fluorinated (-111) facet of m-HfO2 (θ_F = 18.3 nm⁻²), surface Hf atom (bonded to 3 O and 4 F, and to As of the adsorbate; 2.1 Å below the adsorbate-free surface's top heavy atom) beside intact adsorbed AsH3, coverage 0.76 per nm² | PBEsol ΔSCF on r2SCAN+rVV10 geometries (remark: its lab check passed, but had no case like this; the surface is metastable, as it has a lower form; its calibration, in a metal, may not carry over; a bond of the surface opens; less sure for a transition metal in a compound) | Hf 4f7/2 binding energy (referenced to the vacuum level of the adsorbate-free surface, calibrated to one measured line): 24.16 eV